Formula; Space group; Method; Remark; Energy of mixing from RhAl and RhGa in the P213 structure [meV/atom]
ordered RhAl0.5Ga0.5; P21; TM; doubtful: it includes the strain energy of another functional's geometry; 0.551